Relaxed structures from a DFT study of one triplet O2 molecule in amorphous SnO2

They can include metastable forms, forms that only their symmetry keeps from distorting, and reference structures, such as a clean host or a free molecule. Many lattices were held, and may come from another functional. Learned potentials proposed many of the starting structures, and made any amorphous part.

A cell of the film with one added O2 (72 O and 35 Sn atoms, net moment 2 μB), relaxed in r2SCAN+rVV10:
107
Lattice="10.6012 -0.0528 0.2385 -0.0532 11.1189 -0.2633 0.2412 -0.2624 10.9249" pbc="T T T"
O 6.001 4.22 0.191
O 4.873 6.885 0.179
Sn 0.792 7.117 0.176
O 10.117 8.666 0.248
O 1.964 8.98 0.314
O 6.379 0.199 0.814
O 2.518 2.532 0.779
Sn 4.147 3.828 0.817
O 7.544 8.584 0.92
O 3.996 0.566 1.003
O 2.976 11.027 1.102
Sn 9.68 4.261 1.228
O 4.673 9.056 1.346
O 9.514 6.28 1.571
O 0.461 0.374 1.665
Sn 7.191 1.86 1.768
O 6.635 6.153 1.85
O 3.553 5.44 1.852
O 5.195 2.562 1.963
Sn 6.397 9.934 2.06
O 1.413 6.959 2.161
O 8.444 3.247 2.331
O 0.619 3.766 2.255
Sn 4.813 7.176 2.292
Sn 1.54 1.947 2.555
Sn 8.125 7.318 2.558
O 8.205 -0.056 2.651
Sn 1.916 5.125 3.048
O 2.955 3.312 3.285
O 6.523 8.36 3.322
O 9.498 8.616 3.268
Sn 9.927 10.639 3.259
O 1.194 9.714 3.394
O 2.975 0.858 3.638
O 3.387 8.113 3.578
O 6.616 1.649 3.734
O 5.119 10.548 3.69
Sn 4.586 2.231 3.882
Sn 0.538 7.839 3.93
O 0.133 1.381 3.951
O 0.193 5.801 4.003
O 4.894 6.216 4.036
Sn 3.051 10.071 4.139
O 8.024 6.022 4.151
O 5.831 3.723 4.929
O 2.615 5.445 4.923
Sn 6.353 5.6 5.17
O 9.959 10.482 5.358
Sn 7.354 2.416 5.469
O 8.934 3.53 5.472
Sn 3.59 7.192 5.477
O 1.614 2.789 5.637
Sn 9.355 5.506 5.624
O 1.75 8.078 5.6
Sn 5.75 10.463 5.639
O 4.81 1.403 5.7
O 7.539 0.417 5.914
Sn 0.712 1.079 5.884
O 9.897 7.526 5.921
O 4.112 9.254 5.853
O 2.195 10.941 5.926
O 5.28 6.689 6.471
O 7.062 9.08 6.526
Sn 2.006 4.435 6.599
O 7.665 5.922 6.757
Sn 8.702 10.339 6.912
O 10.681 5.215 7.102
O 3.948 4.082 7.26
O 2.615 6.301 7.35
Sn 0.594 7.754 7.319
O 6.634 2.8 7.363
Sn 4.725 2.219 7.549
O 5.11 0.019 7.725
O 10.297 0.663 7.811
Sn 6.658 7.483 7.831
Sn 2.922 10.62 7.893
O 2.958 1.585 8.148
O 9.491 8.922 8.134
O 1.264 3.647 8.375
O 1.717 9.091 8.354
O 9.019 3.103 8.547
O 7.848 0.346 8.643
O 4.805 7.525 8.688
Sn 4.01 5.588 8.771
O 6.086 5.147 8.905
Sn 10.23 4.709 9.096
O 10.74 6.673 9.248
Sn 7.09 3.273 9.348
O 6.809 9.192 9.322
O 7.937 6.987 9.373
O 5.472 1.885 9.534
O 4.154 10.092 9.531
Sn 9.459 1.29 9.565
Sn 6.077 -0.083 9.653
O 1.761 0.364 9.753
Sn 2.027 2.454 9.82
O 3.577 3.892 9.917
O 2.8 6.612 10.083
Sn 8.681 8.801 10.069
O 9.602 10.654 10.311
Sn 4.026 8.266 10.443
O 8.624 4.665 10.47
Sn 0.903 10.119 10.644
O 7.929 1.944 10.729
O 0.746 4.849 10.691
O 10.683 2.352 10.777
Sn 6.933 5.872 10.764

A cell of the film with one added O2 (72 O and 35 Sn atoms, net moment 2 μB), relaxed in r2SCAN+rVV10:
107
Lattice="10.6012 -0.0528 0.2385 -0.0532 11.1189 -0.2633 0.2412 -0.2624 10.9249" pbc="T T T"
O 5.991 4.257 0.149
Sn 0.7 6.999 0.256
O 4.943 7.084 0.295
O 10.286 8.683 0.287
O 2.632 2.416 0.698
O 2.239 9.488 0.692
Sn 4.178 3.773 0.765
O 6.208 0.284 0.851
O 7.633 8.558 0.926
Sn 9.669 4.201 1.19
O 4.634 9.309 1.335
O 0.568 0.411 1.556
O 9.538 6.238 1.569
Sn 7.234 1.854 1.748
O 6.731 6.013 1.824
O 3.623 5.35 1.9
O 5.252 2.58 1.954
Sn 6.476 9.951 2.011
O 8.357 -0.019 2.233
O 0.68 3.797 2.196
O 1.448 6.967 2.183
Sn 4.902 6.988 2.332
O 8.466 3.247 2.368
Sn 1.564 1.977 2.465
Sn 8.136 7.257 2.583
Sn 3.145 9.891 2.632
O 3.104 0.763 3.045
Sn 1.941 5.132 3.099
O 6.392 8.23 3.111
Sn 10.061 10.608 3.078
O 9.523 8.595 3.24
O 1.241 9.689 3.339
O 2.94 3.254 3.356
O 3.474 8.064 3.434
O 5.073 10.543 3.575
O 6.682 1.579 3.739
Sn 4.596 2.101 3.792
O 0.253 1.277 3.918
O 0.178 5.834 4.006
Sn 0.537 7.883 4.039
O 7.95 6.093 4.24
O 4.939 6.241 4.166
O 7.464 9.983 4.209
O 8.233 -0.067 4.501
O 5.827 3.683 4.855
O 2.622 5.516 4.967
Sn 6.316 5.521 5.34
O 8.908 3.593 5.443
O 10.044 10.382 5.407
Sn 7.352 2.465 5.48
Sn 3.641 7.325 5.454
O 1.575 2.759 5.649
Sn 9.337 5.562 5.644
Sn 5.574 10.468 5.609
O 4.705 1.388 5.651
O 1.773 8.071 5.667
Sn 0.787 0.971 5.9
O 9.921 7.544 5.99
O 4.258 9.099 6.15
O 2.201 10.897 6.112
O 7.339 0.604 6.293
Sn 1.985 4.42 6.594
O 5.172 6.557 6.637
O 7.047 9.116 6.631
O 7.66 5.947 6.827
Sn 8.705 10.338 6.954
O 10.658 5.198 7.096
O 6.576 3.018 7.337
O 3.91 4.127 7.277
Sn 0.675 7.747 7.415
Sn 4.73 2.262 7.509
O 2.466 6.291 7.483
O 5.089 0.089 7.744
O 10.195 0.72 7.763
Sn 6.579 7.537 7.88
Sn 2.933 10.682 7.932
O 3.029 1.674 8.24
O 9.576 8.951 8.18
O 1.205 3.617 8.355
O 8.996 3.088 8.545
O 1.773 9.089 8.599
O 7.869 0.297 8.759
Sn 3.948 5.682 8.772
O 4.721 7.618 8.764
O 6.024 5.278 8.949
Sn 10.194 4.704 9.056
Sn 7.1 3.301 9.344
O 10.672 6.657 9.299
O 7.933 7.032 9.369
O 6.768 9.209 9.447
O 5.507 1.956 9.519
O 1.619 0.461 9.624
Sn 9.489 1.271 9.583
O 4.109 10.278 9.643
Sn 6.066 -0.034 9.683
Sn 2.018 2.517 9.815
O 3.495 4.053 9.972
Sn 8.73 8.811 10.071
O 2.742 6.828 10.255
O 9.652 10.628 10.326
O 8.612 4.686 10.446
Sn 4.016 8.414 10.484
Sn 1.003 10.123 10.534
O 7.966 1.979 10.744
O 0.744 4.789 10.659
Sn 6.932 5.916 10.746
O 10.675 2.346 10.828

A cell of the film with one added O2 (72 O and 35 Sn atoms, net moment 2 μB), relaxed in r2SCAN+rVV10:
107
Lattice="10.6012 -0.0528 0.2385 -0.0532 11.1189 -0.2633 0.2412 -0.2624 10.9249" pbc="T T T"
O 6.013 4.145 0.216
Sn 0.684 6.911 0.198
O 10.264 8.578 0.201
O 4.913 6.976 0.309
O 2.566 2.428 0.65
Sn 4.116 3.806 0.713
O 2.227 9.434 0.711
O 6.268 0.242 0.86
O 7.642 8.615 0.927
Sn 9.631 4.149 1.132
O 4.669 9.216 1.355
O 9.524 6.19 1.508
O 0.435 0.331 1.58
Sn 7.03 1.975 1.674
O 6.755 6.037 1.817
O 5.068 2.542 1.904
O 3.64 5.309 1.958
O 1.434 6.886 2.134
Sn 6.503 9.982 2.084
O 0.596 3.721 2.163
O 8.406 3.207 2.315
Sn 1.539 1.877 2.367
Sn 4.963 7.006 2.363
Sn 8.176 7.293 2.538
Sn 3.163 9.827 2.635
O 8.268 -0.088 2.725
O 3.144 0.703 2.928
Sn 1.895 5.059 3.053
O 6.499 8.3 3.183
O 9.596 8.534 3.238
Sn 9.998 10.559 3.219
O 2.787 3.184 3.338
O 3.465 7.976 3.431
O 1.283 9.649 3.381
O 6.514 1.572 3.617
O 5.063 10.412 3.611
Sn 4.456 2.115 3.796
O 0.493 1.118 3.927
O 0.151 5.799 4.006
Sn 0.632 7.821 3.983
O 5.046 6.238 4.189
O 7.926 6.315 4.263
O 5.482 3.562 4.909
O 2.627 5.405 4.92
O 10.076 3.089 5.047
O 7.975 4.072 5.339
Sn 6.358 5.347 5.345
O 9.928 10.42 5.309
Sn 7.103 2.283 5.409
Sn 3.673 7.182 5.451
O 4.676 1.243 5.622
Sn 9.257 5.752 5.639
O 1.829 7.968 5.646
Sn 5.521 10.355 5.602
O 1.758 2.559 5.74
O 9.518 2.227 5.752
O 7.363 0.324 5.868
Sn 0.867 0.792 5.924
O 10.002 7.61 5.984
O 4.353 8.891 6.224
O 2.232 10.685 6.174
Sn 1.937 4.343 6.547
O 7.04 9.055 6.495
O 5.108 6.307 6.698
O 7.636 6.12 6.86
Sn 8.64 10.297 6.854
O 10.52 4.959 6.954
O 6.513 2.765 7.307
O 3.833 4.003 7.278
Sn 0.696 7.765 7.402
Sn 4.627 2.148 7.466
O 2.396 6.185 7.459
O 5.051 0.002 7.747
O 10.252 0.551 7.785
Sn 6.54 7.567 7.819
Sn 2.917 10.605 8.031
O 9.515 8.923 8.137
O 2.94 1.576 8.235
O 1.134 3.541 8.297
O 8.928 3.003 8.478
O 7.803 0.319 8.605
O 1.756 9.017 8.633
Sn 3.971 5.595 8.655
O 4.747 7.51 8.793
Sn 10.123 4.629 8.97
O 6.018 5.061 8.958
O 10.61 6.572 9.174
Sn 7.03 3.207 9.296
O 6.771 9.201 9.339
O 7.833 6.988 9.395
Sn 9.438 1.181 9.529
O 5.413 1.897 9.523
Sn 6.057 -0.063 9.67
O 1.634 0.376 9.713
O 4.133 10.181 9.68
Sn 1.948 2.486 9.783
O 3.445 4.033 9.922
Sn 8.693 8.744 10.033
O 2.712 6.772 10.209
O 9.571 10.573 10.341
O 8.591 4.598 10.404
Sn 4.001 8.314 10.514
O 0.712 4.713 10.585
Sn 0.934 10.059 10.597
O 7.893 1.887 10.672
Sn 6.899 5.811 10.73
O 10.607 2.275 10.772

A cell of the film with one added O2 (72 O and 35 Sn atoms, net moment 2 μB), relaxed in r2SCAN+rVV10:
107
Lattice="10.684 0.0784 0.0912 0.0793 10.8844 -0.5332 0.0901 -0.5462 10.9422" pbc="T T T"
O 9.546 10.188 -0.41
O 0.226 1.681 0.082
O 7.979 8.51 0.135
Sn 3.498 9.879 0.169
O 9.471 3.822 0.43
Sn 7.362 6.708 0.38
O 1.595 10.446 0.403
Sn 4.936 5.133 0.546
O 2.043 3.101 0.846
O 3.853 0.982 1.069
Sn 0.107 6.743 1.179
O 6.842 0.103 1.281
O 8.927 6.03 1.422
O 3.341 5.929 1.451
Sn 8.691 9.851 1.454
O 7.394 2.964 1.676
Sn 5.697 1.814 1.843
O 4.544 3.531 1.772
O 1.71 7.964 1.767
O 4.333 9.095 1.831
O 6.204 5.996 1.891
Sn 1.108 1.453 1.964
O 0.497 5.073 2.291
O 9.971 8.467 2.303
Sn 2.44 4.411 2.462
Sn 9.157 4.172 2.574
O 7.172 8.344 2.589
O 10.237 0.184 2.701
Sn 3.397 7.494 2.782
Sn 0.856 9.464 3.008
O 10.395 2.622 3.096
Sn 6 9.792 3.205
O 2.054 0.243 3.382
O 5.057 0.747 3.467
O 2.351 2.746 3.47
O 7.844 -0.05 3.636
Sn 6.752 6.617 3.723
O 8.639 5.688 3.881
O 2.644 5.854 3.938
O 8.145 2.918 4.107
O 4.947 7.903 4.079
O 2.438 8.689 4.112
O 6.048 4.807 4.202
Sn 9.285 1.212 4.339
Sn 3.28 1.389 4.575
O 10.535 10.311 4.659
O 0.196 7.434 5.223
O 6.316 10.037 5.179
O 0.097 4.722 5.298
O 7.552 7.502 5.344
O 4.846 2.391 5.474
Sn 6.761 3.526 5.487
Sn 9.24 6.271 5.734
O 4.359 5.367 5.844
Sn 1.673 6 5.768
Sn 3.604 8.804 5.773
O 3.835 -0.055 5.957
O 5.15 6.283 6.043
O 1.829 1.703 6.07
O 9.85 1.984 6.139
O 7.324 1.729 6.357
O 8.173 4.733 6.549
Sn 10.631 9.268 6.473
O 1.938 9.741 6.536
Sn 0.556 3.282 6.623
O 2.412 4.139 6.572
Sn 5.55 0.865 6.71
O 2.789 7.275 6.704
O 8.828 10.23 6.66
Sn 7.157 8.923 6.759
O 9.127 7.658 7.224
O 5.056 8.605 7.164
O 5.756 3.888 7.41
O 0.639 5.792 7.606
Sn 2.194 0.698 7.755
Sn 8.895 1.316 7.85
O 4.135 1.632 8.047
Sn 3.832 3.764 7.976
O 6.416 6.563 8.035
O 6.359 -0.087 8.22
O 0.167 0.377 8.284
Sn 7.313 4.841 8.386
O 0.356 8.659 8.368
O 10.36 3.102 8.478
O 7.873 2.912 8.682
O 3.541 5.654 8.666
O 7.569 8.827 8.748
Sn 4.82 7.35 8.878
O 2.148 2.527 8.992
Sn 1.669 6.417 9.159
Sn 9.266 7.874 9.314
O 8.596 5.922 9.543
O 2.633 -0.021 9.628
Sn 0.614 10.262 9.595
Sn 6.794 10.411 9.647
O 8.408 0.731 9.821
O 2.989 7.862 9.774
O 5.159 9.194 9.879
O 4.243 3.515 9.998
Sn 0.595 3.052 10.236
Sn 3.647 1.651 10.394
O 0.191 7.19 10.365
O 6.828 4.281 10.51
O 5.859 1.416 10.633
Sn 7.845 2.495 10.644
O 1.238 4.935 10.552
O 5.462 6.432 10.627

A cell of the film with one added O2 (72 O and 35 Sn atoms, net moment 2 μB), relaxed in r2SCAN+rVV10:
107
Lattice="10.684 0.0784 0.0912 0.0793 10.8844 -0.5332 0.0901 -0.5462 10.9422" pbc="T T T"
O 9.536 10.182 -0.405
O 0.175 1.661 0.092
O 7.993 8.494 0.146
Sn 3.49 9.877 0.106
O 9.447 3.846 0.408
Sn 4.884 5.157 0.443
Sn 7.31 6.719 0.434
O 1.577 10.419 0.423
O 1.944 3.114 0.867
O 3.86 0.938 1.058
O 6.814 0.061 1.278
O 4.456 3.385 1.322
Sn 10.724 6.839 1.29
O 3.32 5.894 1.443
Sn 8.679 9.869 1.446
O 8.87 6.035 1.464
O 7.413 2.908 1.663
Sn 5.684 1.78 1.815
O 1.665 7.931 1.777
O 4.298 9.076 1.792
Sn 1.084 1.437 1.964
O 6.149 5.913 1.97
O 0.398 5.107 2.343
O 9.931 8.478 2.331
Sn 2.311 4.44 2.454
O 7.114 8.359 2.527
Sn 9.114 4.163 2.557
O 10.218 0.185 2.718
Sn 3.377 7.488 2.761
Sn 0.846 9.462 3.016
O 10.374 2.626 3.101
Sn 5.966 9.82 3.177
O 2.022 0.255 3.4
O 2.386 2.744 3.423
O 5.024 0.746 3.474
O 5.606 3.359 3.546
O 7.826 -0.027 3.627
O 4.759 4.315 3.602
Sn 6.731 6.727 3.755
O 8.51 5.627 3.918
O 2.619 5.859 3.91
O 8.139 2.988 4.136
O 4.941 7.929 4.068
O 2.438 8.694 4.095
Sn 9.255 1.234 4.344
Sn 3.245 1.384 4.598
O 10.561 10.306 4.683
O 5.917 5.368 5.019
O 6.306 10.049 5.15
O 0.122 4.734 5.309
O 0.241 7.429 5.252
O 7.688 7.642 5.269
Sn 6.787 3.595 5.55
O 4.738 2.387 5.597
Sn 9.257 6.276 5.724
Sn 3.665 8.775 5.723
Sn 1.725 6.004 5.77
O 3.813 -0.078 5.955
O 1.818 1.67 6.114
O 9.843 1.993 6.128
O 7.307 1.741 6.323
O 2.48 4.132 6.458
O 3.162 7.061 6.515
Sn 10.656 9.277 6.493
Sn 0.585 3.272 6.613
O 8.241 4.731 6.594
O 2.007 9.622 6.623
Sn 5.538 0.85 6.708
Sn 7.18 8.938 6.742
O 8.847 10.228 6.655
O 5.102 8.645 7.133
O 9.149 7.62 7.241
O 5.765 3.905 7.383
O 0.739 5.807 7.61
Sn 2.238 0.637 7.787
Sn 8.883 1.317 7.837
Sn 3.845 3.739 7.884
O 6.361 6.536 7.902
O 4.134 1.581 8.074
O 6.425 -0.072 8.191
O 0.196 0.348 8.258
Sn 7.301 4.873 8.396
O 0.336 8.654 8.387
O 10.359 3.102 8.454
O 7.858 2.924 8.671
O 3.533 5.627 8.665
O 7.57 8.8 8.735
Sn 4.8 7.336 8.775
O 2.142 2.516 9.004
Sn 1.684 6.354 9.235
Sn 9.262 7.859 9.319
O 8.556 5.934 9.572
Sn 0.609 10.255 9.601
Sn 6.799 10.387 9.625
O 2.625 -0.009 9.696
O 2.98 7.853 9.726
O 8.434 0.727 9.802
O 4.301 3.53 9.847
O 5.159 9.165 9.83
Sn 0.571 3.018 10.222
O 0.18 7.167 10.374
Sn 3.677 1.726 10.456
O 6.828 4.292 10.53
O 5.902 1.366 10.59
Sn 7.826 2.484 10.624
O 1.213 4.902 10.605
O 5.457 6.449 10.605

A cell of the film with one added O2 (72 O and 35 Sn atoms, net moment 2 μB), relaxed in r2SCAN+rVV10:
107
Lattice="10.684 0.0784 0.0912 0.0793 10.8844 -0.5332 0.0901 -0.5462 10.9422" pbc="T T T"
O 1.207 5.524 -0.254
O 0.432 1.673 0.112
O 7.991 8.621 0.147
Sn 3.559 9.819 0.153
O 9.581 3.863 0.347
Sn 7.248 6.863 0.444
O 1.598 10.278 0.408
Sn 4.935 5.086 0.524
O 3.649 0.969 1.035
O 1.984 3.276 0.99
Sn 0.077 6.769 1.188
O 8.883 6.129 1.344
O 6.971 0.233 1.351
Sn 8.807 9.973 1.397
O 7.526 3.142 1.521
O 4.717 3.333 1.454
O 3.412 5.776 1.644
Sn 1.639 1.365 1.769
O 1.719 7.867 1.76
O 4.323 8.983 1.808
O 6.246 5.811 1.906
Sn 5.96 1.939 2.106
O 9.994 8.528 2.288
Sn 9.038 4.326 2.358
O 0.315 5.094 2.389
O 7.036 8.187 2.5
O 10.28 0.295 2.679
Sn 2.26 4.409 2.668
Sn 3.376 7.433 2.826
Sn 0.93 9.487 2.908
O 3.06 2.675 3.232
Sn 6.048 9.73 3.206
O 8.002 10.658 3.173
O 2.181 0.181 3.354
O 5.021 0.595 3.435
O 0.499 2.173 3.52
O 6.777 2.567 3.844
O 8.893 2.87 3.79
Sn 6.6 6.578 3.761
O 8.417 5.566 3.866
O 2.512 5.866 4.033
O 4.92 7.923 4.124
O 2.429 8.685 4.101
O 0.925 3.241 4.202
Sn 9.369 0.991 4.453
Sn 3.339 1.317 4.606
O 10.684 10.32 4.629
O 5.591 5.159 4.668
O 0.185 7.461 5.249
O 7.581 7.57 5.221
O 6.332 10 5.193
Sn 6.465 3.625 5.534
O 4.733 2.363 5.641
O 10.689 4.94 5.661
Sn 9.155 6.275 5.672
Sn 3.692 8.756 5.734
Sn 1.669 6.076 5.912
O 3.841 -0.096 6.014
O 1.881 1.649 6.105
O 9.817 1.905 6.215
O 7.289 1.796 6.281
O 8.019 4.747 6.46
O 3.245 7.042 6.546
Sn 10.688 9.275 6.454
O 8.865 10.163 6.51
Sn 0.556 3.199 6.591
O 2.396 4.173 6.56
O 2.012 9.583 6.6
Sn 5.589 0.806 6.719
Sn 7.201 8.831 6.761
O 9.037 7.583 7.219
O 5.102 8.781 7.207
O 5.658 3.97 7.444
O 0.74 6.087 7.713
Sn 2.262 0.599 7.76
Sn 8.681 1.206 7.793
O 6.358 6.629 7.834
Sn 3.761 3.752 7.986
O 4.228 1.519 8.125
O 6.654 0.056 8.201
O 0.219 0.381 8.242
Sn 7.274 4.927 8.346
O 0.281 8.7 8.345
O 10.522 3.329 8.517
O 7.949 2.986 8.572
O 3.547 5.637 8.736
O 7.625 8.866 8.741
Sn 4.811 7.368 8.777
O 2.251 2.47 9.005
Sn 1.736 6.409 9.32
Sn 9.295 7.867 9.294
O 2.676 -0.09 9.623
O 8.485 6.02 9.56
Sn 0.654 10.282 9.556
O 3.032 7.918 9.695
Sn 6.917 10.425 9.701
O 8.527 0.803 9.831
O 5.254 9.219 9.906
O 4.267 3.507 9.953
Sn 0.733 3.061 10.243
Sn 3.931 1.575 10.305
O 6.824 4.348 10.41
O 0.189 7.221 10.389
Sn 7.913 2.606 10.517
O 9.665 9.703 10.485
O 5.964 1.34 10.595
O 5.41 6.457 10.626

A cell of the film (70 O and 35 Sn atoms), relaxed in r2SCAN+rVV10:
105
Lattice="10.684 0.0784 0.0912 0.0793 10.8844 -0.5332 0.0901 -0.5462 10.9422" pbc="T T T"
O 9.552 10.235 -0.251
O 7.98 8.55 0.134
O 0.082 1.849 0.224
O 9.492 4.08 0.176
Sn 3.462 9.95 0.199
Sn 7.384 6.732 0.346
O 1.532 10.563 0.428
Sn 5.013 5.081 0.543
O 2.086 3.077 0.853
O 3.964 0.983 1.092
Sn 0.211 6.825 1.16
O 6.94 0.175 1.398
O 3.43 5.906 1.443
O 9.002 6.213 1.405
O 7.597 3.127 1.542
Sn 8.695 9.82 1.541
O 1.766 8.008 1.763
O 4.318 9.078 1.834
O 4.64 3.526 1.892
O 6.366 5.815 1.866
Sn 0.975 1.484 2.073
Sn 5.952 1.927 2.077
O 0.528 5.082 2.223
Sn 9.214 4.344 2.263
O 10.035 8.501 2.342
Sn 2.495 4.363 2.426
O 7.124 8.272 2.532
Sn 3.409 7.451 2.797
O 10.169 0.275 2.921
O 10.067 2.74 3.141
Sn 0.88 9.467 3.122
Sn 5.947 9.722 3.204
O 7.904 10.648 3.254
O 2.06 0.199 3.372
O 5.019 0.701 3.524
O 2.171 2.711 3.49
Sn 6.687 6.562 3.72
O 8.485 5.41 3.846
O 7.227 2.545 3.861
O 2.661 5.77 3.882
O 4.987 7.864 4.055
O 2.484 8.631 4.152
Sn 8.904 1.395 4.279
Sn 3.234 1.335 4.557
O 5.666 5.086 4.557
O 10.742 10.185 4.861
O 0.221 7.275 5.104
O 7.646 7.462 5.237
O 6.208 9.921 5.232
O 0.139 4.681 5.402
Sn 6.444 3.554 5.481
O 4.669 2.365 5.566
Sn 9.251 6.142 5.633
Sn 1.795 5.944 5.763
Sn 3.692 8.715 5.791
O 3.731 -0.103 6.022
O 1.8 1.603 6.093
O 9.684 1.958 6.071
O 7.199 1.707 6.272
O 8.064 4.667 6.419
O 3.402 6.885 6.353
Sn 10.649 9.011 6.467
Sn 0.544 3.122 6.588
O 2.416 4.119 6.608
O 8.823 10.056 6.564
Sn 5.482 0.764 6.739
Sn 7.184 8.744 6.759
O 2.012 9.454 6.763
O 9.141 7.528 7.193
O 5.093 8.738 7.268
O 5.685 3.898 7.432
O 0.89 6.397 7.533
Sn 8.627 1.088 7.739
Sn 2.198 0.535 7.755
O 6.391 6.59 7.849
Sn 3.782 3.722 8.039
O 4.139 1.512 8.126
O 6.576 0.088 8.248
O 0.176 0.652 8.325
Sn 7.327 4.861 8.296
O 10.569 3.684 8.441
O 8.032 2.908 8.549
O 10.789 9.005 8.497
O 3.613 5.638 8.743
O 7.582 8.849 8.752
Sn 4.887 7.373 8.892
O 2.21 2.519 9.006
Sn 1.782 6.422 9.24
Sn 9.277 7.912 9.337
O 8.554 5.983 9.492
O 2.542 -0.009 9.703
O 8.511 0.696 9.821
O 3.052 7.91 9.784
O 5.204 9.225 9.948
O 4.283 3.455 10.046
Sn 0.386 -0.409 10.172
Sn 0.663 3.136 10.155
Sn 6.755 -0.451 10.264
O 0.228 7.219 10.325
Sn 3.683 1.597 10.444
O 6.856 4.289 10.375
Sn 7.913 2.515 10.504
O 1.367 4.99 10.617
O 5.517 6.427 10.636
O 6.004 1.456 10.73

A cell of the film with one added O2 (72 O and 35 Sn atoms, net moment 2 μB), relaxed in r2SCAN+rVV10:
107
Lattice="11.0548 -0.0293 0.2936 -0.033 10.9348 0.0089 0.2999 0.0115 10.9934" pbc="T T T"
O 2.626 1.466 0.257
Sn 11.02 5.661 0.331
O 4.921 3.184 0.387
O 1.947 9.116 0.43
O 10.283 10.607 0.361
Sn 2.801 3.563 0.572
O 0.789 4.013 0.906
Sn 2.846 7.272 0.891
O 7.81 2.947 0.976
O 5.953 6.226 0.97
Sn 10.992 8.875 1.002
Sn 3.478 10.595 0.984
Sn 6.174 1.761 1.377
O 3.541 5.311 1.409
Sn 9.437 1.723 1.495
O 9.301 5.774 1.457
O 0.625 7.042 1.455
Sn 7.701 7.069 1.568
O 4.268 8.796 1.601
O 9.064 8.597 1.803
O 7.876 0.552 2.02
O 0.142 1.366 2.003
O 4.868 0.579 2.36
Sn 5.376 4.903 2.368
O 2.595 2.989 2.508
O 2.452 0.206 2.842
O 6.672 8.369 2.83
O 0.315 9.212 2.752
Sn 0.635 3.278 2.912
O 9.666 3.287 2.908
O 2.616 7.444 2.934
O 5.496 3.019 2.972
O 7.318 5.457 2.982
Sn 8.119 9.789 3.111
O 0.179 5.307 3.421
Sn 4.538 8.097 3.494
Sn 0.571 0.098 3.586
Sn 3.775 1.621 3.637
Sn 9.197 5.162 3.567
Sn 0.677 7.332 3.556
O 4.96 6.127 3.9
O 9.608 10.628 4.338
O 2.54 5.078 4.367
O 9.186 7.139 4.358
O 0.462 1.987 4.524
O 4.082 9.79 4.465
O 7.132 10.452 4.671
O 3.054 2.826 4.993
O 5.023 1.199 5.29
O 8.165 2.062 5.312
O 1.851 5.368 5.342
O 3.507 7.492 5.339
O 0.808 8.06 5.404
O 1.356 10.747 5.509
O 9.377 4.669 5.601
O 6.128 8.061 5.702
Sn 5.555 10.214 5.831
Sn 2.487 9.107 5.91
Sn 8.568 0.249 6.035
O 6.882 5.518 5.963
Sn 4.963 6.338 6.064
Sn 8.086 7.24 6.104
Sn 7.785 3.655 6.324
Sn 0.89 1.554 6.526
Sn 4.314 2.649 6.51
O 3.897 4.677 6.846
O 8.442 9.14 6.767
O 0.792 3.421 7.092
O 4.015 9.924 7.068
O 6.799 0.313 7.154
O 10.021 0.818 7.344
O 2.811 1.593 7.252
O 6.073 3.321 7.283
O 9.823 6.705 7.414
Sn 10.547 4.802 7.535
O 1.181 5.958 7.828
O 4.147 7.008 7.848
O 1.983 8.751 7.92
O 8.942 3.645 7.968
O 7.227 7.072 8.132
Sn 0.281 7.753 8.102
O 1.002 0.741 8.587
Sn 2.987 5.381 8.569
O 4.798 1.756 8.749
O 10.121 9.234 8.739
Sn 3.995 8.816 8.763
Sn 8.083 8.779 8.816
O 6.022 9.335 8.863
Sn 6.356 0.384 9.158
Sn 2.808 1.323 9.25
Sn 10.221 0.231 9.431
Sn 5.768 3.445 9.389
O 7.298 2.166 9.542
O 2.794 3.486 9.514
O 4.807 5.155 9.469
O 8.225 10.65 9.565
O 10.347 4.791 9.783
O 3.643 10.474 9.793
O 7.263 4.799 9.852
Sn 6.219 6.572 9.913
Sn 8.781 3.527 10.02
O 4.485 7.635 10.327
O 2.232 6.08 10.363
O 11.002 7.519 10.417
O 10.055 2.024 10.477
O 7.775 7.747 10.594
O 5.812 0.361 11.07
